Computed values

The initial uptake of HfCl4 after the inhibitor diethyl sulfide (100 Pa; a full layer wherever it stays) on clean copper (111) versus OH-terminated amorphous HfO2 (6.7 OH/nm²) (at 10 Pa precursor) was studied in transition-state theory on rev-vdW-DF2//r2SCAN+rVV10 (no better than guessing on published processes) (remark: this method missed its lab check on sticking probabilities; first steps on ideal surfaces, not a film's selectivity; one patch of a glass that a learned potential made; the limits are for a further step that takes 1 s or no time; this approach missed its lab check on selectivity; uptake on Cu(111) is rough; uptake on HfO2 may be too high), where its lower bound on the orders of magnitude by which uptake is faster on Cu(111) than on HfO2 at 150 °C equals -8.8, its lower bound on the orders of magnitude by which uptake is faster on Cu(111) than on HfO2 at 250 °C equals -10.2, its lower bound on the orders of magnitude by which uptake is faster on Cu(111) than on HfO2 at 350 °C equals -11.1, its upper limit of the log10 uptake-rate ratio Cu(111)/HfO2 at 150 °C equals 0.0, its upper limit of the log10 uptake-rate ratio Cu(111)/HfO2 at 250 °C equals 0.0 and its upper limit of the log10 uptake-rate ratio Cu(111)/HfO2 at 350 °C equals -0.1.